Computed values

Crystal & System & Theory & Remark & Result \\
\hline
uncovered (111) face of copper & C atom (bonded to 3 H and O; one of 4 alike) of intact adsorbed Si(OMe)4, coverage 1.14 per nm² & PBEsol ΔSCF on r²SCAN+rVV10 geometries & not checked against measurements; the hole is probably overscreened in this small cell & core-level C 1s binding-energy shift (relative to C bonded to 3 H and O in gaseous Si(OMe)4, after adding the adsorbate-free surface's work function) -0.48 eV \\
α-cristobalite SiO$_2$(101) with 4.9 Q³ silanols/nm² & C atom (in C12H21O5Ti; bonded to O and 3 C; one of 2 alike) of the adsorbed product of the step O-Ti(C5Me5)(OMe)2* + O3 → O-Ti(OMe)2(C5Me5O3)* (earlier: Ti(C5Me5)(OMe)3 binds at O-H and loses OMe as MeOH), coverage 0.61 per nm² & PBEsol ΔSCF on r²SCAN+rVV10 geometries & not checked against measurements; the product may have lower forms & core-level C 1s binding-energy shift (relative to C bonded to 3 C and Ti in gaseous Ti(C5Me5)(OMe)3) 2.24 eV \\
β-Si$_3$N$_4$(0001) termination carrying 6.0 NH$_2$ + 6.0 NH per nm² & C atom (in C6H18N3Si; bonded to 3 H and N; one of 6 alike) of the adsorbed product of the step N-H* + SiH(NMe2)3 → N-Si(NMe2)3* + H2, coverage 0.67 per nm² & r²SCAN ΔSCF on r²SCAN+rVV10 geometries & not checked against measurements; the product may have lower forms & C 1s XPS chemical shift vs. gas-phase SiH[N(CH3)2]3 (C bonded to 3 H and N) -1.09 eV; initial-state shift ΔE$_{init}$(C 1s) relative to C bonded to 3 H and N in a free SiH(NMe2)3 molecule -0.28 eV; screening part of the carbon 1s chemical shift, ref. C bound to 3 H and N in gaseous 3DMAS -0.81 eV \\
uncovered (111) face of aluminum & C atom (in C4F4; bonded to C, and to 3 Al of the surface) of reacted hexafluorobutadiene (split into 2 × F (on Al) and C4F4 (on Al)), coverage 0.91 per nm² & PBEsol ΔSCF on r²SCAN+rVV10 geometries & not checked against measurements; other products may be lower & C 1s binding energy shift with respect to C bound to 2 F and another C in gaseous C$_4$F$_6$ (adsorbate-free surface's work function added) -9.17 eV \\
bare amorphous Al2O3 & C atom (bonded to H, N and C; one of 2 alike) of intact adsorbed pyridine, coverage 0.90 per nm² & HSE06 ΔSCF on r²SCAN+rVV10 geometries & not checked against measurements; one small patch, and a learned potential made the glass; a bond of the surface opens & C 1s binding energy shift with respect to C bonded to H, N and C in pyridine vapor 1.44 eV \\
amorphous InGaZnO$_4$ with 6.9 OH groups/nm² & C atom (in C6H17HfN2O; bonded to 3 H and N; C-N 1.47 Å) of the adsorbed product of the step O-Hf(NEtMe)3* + H2O → O-Hf(NEtMe)2(OH)* + HNEtMe (earlier: Hf(NEtMe)4 binds at O-H and loses NEtMe as HNEtMe), coverage 0.86 per nm² & PBEsol ΔSCF on r²SCAN+rVV10 geometries & not checked against measurements; one small patch, and a learned potential made the glass; the surface is metastable, as it has a lower form; the product may have lower forms & C 1s CLS referenced to C bonded to 3 H and N in free Hf(NMeEt)4, average of 4 like atoms -0.81 eV \\
bare W(110) & C atom (bonded to 3 C and Ru) of intact adsorbed (2,4-dimethylpentadienyl)(ethylcyclopentadienyl)ruthenium, coverage 0.88 per nm² & RPBE ΔSCF on r²SCAN+rVV10 geometries & not checked against measurements; partly dissociated, with a bond stretched by over 18%; a charge-transfer final state, so the main line may lie higher & core-level C 1s binding-energy shift (relative to C bonded to 3 C and Ru in gaseous Ru(EtCp)(dmpd), 1.42, 1.43, 1.50 and 2.23 Å from its heavy neighbours, after adding the adsorbate-free surface's work function) -0.59 eV \\
gaseous diethylamine (HNEt2) & C atom (bonded to 3 H and C; one of 2 alike), isolated molecule & all-electron r²SCAN ΔSCF on r²SCAN+rVV10 geometries & - & C 1s XPS peak shift in binding energy, referenced to C with 4 bonded H neighbours in CH$_4$ vapour -0.30 eV \\
Ru(0001), with a full layer of H in fcc hollows & C atom (bonded to 2 H and C, and to 2 Ru of the surface) of intact adsorbed C2H2, coverage 0.99 per nm² & r²SCAN ΔSCF on r²SCAN+rVV10 geometries & not checked against measurements; at best metastable, as a reacted form is lower; a bond of the surface opens & C 1s core-level shift relative to C bonded to H and C in gas-phase C$_2$H$_2$ (adsorbate-free surface's work function added) -2.42 eV; initial-state part of the C 1s shift (relative to C bonded to H and C in gaseous C2H2, after adding the adsorbate-free surface's work function) 1.60 eV; final-state (screening) part of the C 1s shift (relative to C bonded to H and C in gaseous C2H2, after adding the adsorbate-free surface's work function) -4.02 eV \\
amorphous Ta$_2$O$_5$ with 4.7 OH groups/nm² & C atom (in C6H15O3Ti; bonded to 3 H and C; one of 4 alike) of the adsorbed product of the step O-Ti(OiPr)3* + H2O → O-Ti(OH)(OiPr)2* + iPrOH (earlier: Ti(OiPr)4 binds at O-H and loses OiPr as iPrOH), coverage 0.79 per nm² & r²SCAN ΔSCF on r²SCAN+rVV10 geometries & not checked against measurements; one small patch, and a learned potential made the glass; the surface is metastable, as it has a lower form; the product may have lower forms & core-level C 1s binding-energy shift (relative to C bonded to 3 H and C in gaseous Ti(OiPr)4) -0.98 eV; initial-state part of the C 1s shift (relative to C bonded to 3 H and C in gaseous Ti(OiPr)4) -0.20 eV; final-state (screening) part of the C 1s shift (relative to C bonded to 3 H and C in gaseous Ti(OiPr)4) -0.78 eV \\
bare Si(100), with buckled dimers (p(2×2)) & C atom (bonded to 2 H, N and C; one of 6 alike) of intact adsorbed Ta(NtBu)(NEt2)3, coverage 0.42 per nm² & r²SCAN ΔSCF on r²SCAN+rVV10 geometries & not checked against measurements; at best metastable, as a reacted form is lower & core-level C 1s binding-energy shift (relative to C bonded to 2 H, N and C in gaseous Ta(NtBu)(NEt2)3, a mean over 6 such atoms) -0.27 eV; initial-state part of the C 1s shift (relative to C bonded to 2 H, N and C in gaseous Ta(NtBu)(NEt2)3, a mean over 6 such atoms) 1.38 eV; final-state (screening) part of the C 1s shift (relative to C bonded to 2 H, N and C in gaseous Ta(NtBu)(NEt2)3, a mean over 6 such atoms) -1.65 eV \\
hydroxylated hexagonal La2O3(0001), with 10.0 OH per nm² & C atom (in C2H3O2; bonded to 3 H and C) of the adsorbed product of the step OH* + AcOH → OAc* + H2O, coverage 0.83 per nm² & PBEsol ΔSCF on r²SCAN+rVV10 geometries & not checked against measurements; one of several forms of this termination; the surface is metastable, as it has a lower form; the product may have lower forms; a little less sure, as it converged slowly & C 1s BE shift (reference: C attached to C and 3 H in AcOH vapor) -1.88 eV \\
bare Ir(111) & C atom (in C8H13Pt; bonded to H, 2 C and Pt; one of 2 alike) of the adsorbed product of the step Pt(MeCp)Me3 → Pt(MeCp)Me2* + Me*, coverage 0.98 per nm² & PBEsol ΔSCF on r²SCAN+rVV10 geometries & not checked against measurements; the product may have lower forms & core-level C 1s binding-energy shift (relative to C bonded to H, 2 C and Pt in gaseous Pt(MeCp)Me3, C-C 1.43 Å, C-Pt 2.33 Å, after adding the adsorbate-free surface's work function) -0.32 eV \\
monoclinic zirconia & C-Nb pair (C$_\text{O}$–Nb$_\text{Zr}$), charge -1, on the O site with 4 Zr at 2.15 to 2.27 Å, atom: C with 1 Nb at 1.93 Å and 3 Zr at 2.20 to 2.28 Å, part of the defect & r²SCAN ΔSCF & such values missed their lab check; less sure, as charge may have moved towards the hole & C 1s core-level shift with respect to the carbon interstitial in the +4 charge state -11.21 eV; final-state contribution to the C 1s core-level shift relative to interstitial C in charge state +4 -1.62 eV \\
hydroxylated (0001) slab of wurtzite ZnO (bridging OH: 5.6 nm⁻²) & C atom (in C9H17N2Zr; bonded to 3 H and N; one of 4 alike) of the adsorbed product of the step O-H* + ZrCp(NMe2)3 → O-Zr(C5H5)(NMe2)2* + HNMe2, coverage 0.92 per nm² & r²SCAN ΔSCF on r²SCAN+rVV10 geometries & not checked against measurements; the slab has an unscreened polarization field; the product may have lower forms & C 1s core-level shift (CLS) referenced to C with 3 H and one N as bonded neighbors in an isolated ZrCp(NMe2)3 molecule -2.59 eV; initial-state part of the C 1s shift (relative to C bonded to 3 H and N in gaseous ZrCp(NMe2)3) -1.36 eV; final-state effect on the C 1s BE shift relative to C bonded to 3 H and N in gaseous ZrCp(NMe2)3 -1.23 eV \\
uncovered (110) face of molybdenum & C atom (in CH3Zn; bonded to 3 H and Zn) of reacted ZnMe2 (split into CH3Zn (on Mo) and CH3 (on Mo)), coverage 0.89 per nm² & r²SCAN ΔSCF on r²SCAN+rVV10 geometries & not checked against measurements; other products may be lower; a charge-transfer final state, so the main line may lie higher & ΔBE C 1s + φ (ref. C bonded to 3 H and Zn in gaseous ZnMe2, φ of the adsorbate-free surface) -2.05 eV; final-state (screening) part of the C 1s shift (relative to C bonded to 3 H and Zn in gaseous ZnMe2, after adding the adsorbate-free surface's work function) -2.29 eV \\
SiO$_2$ (nitrided) on SiC (4H polytype, (11-20) plane) & C atom (bonded to 1 C at 1.65 Å and 3 Si at 1.92 to 1.94 Å; bonded to the added C; 3.8 Å into the 4H-SiC from the interface) at C on Si's site (charge 0; 3.7 Å into the 4H-SiC from the interface) in a stack & HSE06 ΔSCF & atoms' shifts narrowly missed their lab check; one small model of the interface & C 1s binding energy shift with respect to the average in the interior of defect-free 4H-SiC 0.70 eV \\
uncovered (110) face of tantalum & C atom (in C5H12AlO; bonded to H, O and 2 C) of reacted AlMe2(OiPr) (split into C5H12AlO (on Ta) and H (on Ta)), coverage 0.81 per nm² & RPBE ΔSCF on r²SCAN+rVV10 geometries & not checked against measurements; other products may be lower & core-level C 1s binding-energy shift (relative to C bonded to H, O and 2 C in gaseous AlMe2(OiPr), after adding the adsorbate-free surface's work function) -0.49 eV \\
Si0.5Ge0.5(100), with OH on each dimer's Si and H on its Ge, on alternate sides of the row & C atom (in C2H5Zn; bonded to 2 H, C and Zn) of the adsorbed product of the step O-H* + ZnEt2 → O-ZnEt* + C2H6, coverage 0.82 per nm² & PBEsol ΔSCF on r²SCAN+rVV10 geometries & not checked against measurements; one random arrangement of the alloy; the product may have lower forms & C 1s chemical shift relative to C bonded to 2 H, C and Zn in gas-phase Zn(C2H5)2 -0.55 eV \\
bare, unpassivated (001) surface of the monoclinic polymorph of HfO$_2$ & C atom (bonded to 3 H and Si; one of 2 alike) of intact adsorbed SiMe2(NMe2)2, coverage 0.95 per nm² & HSE06 ΔSCF on r²SCAN+rVV10 geometries & not checked against measurements; the surface is metastable, as it has a lower form; a bond of the surface opens & C 1s core-electron binding energy shift (ΔCEBE) from C with 3 H and one Si as bonded neighbors in an isolated Me2Si(NMe2)2 molecule 0.42 eV \\
anatase TiO$_2$(001) hydroxylated to 4.7 terminal OH groups/nm² & C atom (in C4H13N2Si; bonded to 3 H and N; 4.1 Å above the adsorbate-free surface's top heavy atom; one of 3 alike) of the adsorbed product of the step O-H* + SiH(NMe2)3 → O-SiH(NMe2)2* + HNMe2, coverage 0.78 per nm² & r²SCAN ΔSCF on r²SCAN+rVV10 geometries & not checked against measurements; the real surface's full reconstruction is left out; the product may have lower forms & C 1s XPS chemical shift vs. gas-phase SiH[N(CH3)2]3 (C bonded to 3 H and N) 0.30 eV; initial-state shift ΔE$_{init}$(C 1s) relative to C bonded to 3 H and N in a free SiH(NMe2)3 molecule 1.09 eV; screening part of the carbon 1s chemical shift, ref. C bound to 3 H and N in gaseous 3DMAS -0.79 eV \\
clean MgO(100) surface & C atom (in a molecule with no bond to the surface; bonded to 3 C and Ru; one of 2 alike) of intact adsorbed Ru(EtCp)2, coverage 0.71 per nm² & r²SCAN ΔSCF on r²SCAN+rVV10 geometries & not checked against measurements & core-level C 1s binding-energy shift (relative to C bonded to 3 C and Ru in gaseous Ru(EtCp)2) -0.65 eV; initial-state part of the C 1s shift (relative to C bonded to 3 C and Ru in gaseous Ru(EtCp)2) 0.05 eV; final-state (screening) part of the C 1s shift (relative to C bonded to 3 C and Ru in gaseous Ru(EtCp)2) -0.70 eV \\
Pt(111)-(2×2)-O (θ = 1/4, fcc sites) & C atom (in C9H9O3Ru; bonded to O and Ru) of the adsorbed product of the step Ru(dmbd)(CO)3 → C9H9O3Ru* + H* (Ru(dmbd)(CO)3 dissociates at a C-H bond of one of the diene's methyls; dmbd = 2,3-dimethylbutadiene), coverage 0.94 per nm² & r²SCAN ΔSCF on r²SCAN+rVV10 geometries & not checked against measurements; the program warned about the relaxation's electronic state; the product may have lower forms & chemical shift ΔE$_b$ of the C 1s photoelectron line, aligned to vacuum by adding the pre-adsorption work function and referred to C attached to O and Ru in gas-phase Ru(dmbd)(CO)$_3$ -0.80 eV; initial-state part of the C 1s shift (relative to C bonded to O and Ru in gaseous Ru(dmbd)(CO)3, after adding the adsorbate-free surface's work function) 1.49 eV; final-state (screening) part of the C 1s shift (relative to C bonded to O and Ru in gaseous Ru(dmbd)(CO)3, after adding the adsorbate-free surface's work function) -2.29 eV \\
clean RuAl(110) surface & C atom (bonded to 3 H and C) of intact adsorbed EtNH2, coverage 1.00 per nm² & RPBE ΔSCF on r²SCAN+rVV10 geometries & not checked against measurements & core-level C 1s binding-energy shift (relative to C bonded to 3 H and C in gaseous EtNH2, after adding the adsorbate-free surface's work function) -1.08 eV \\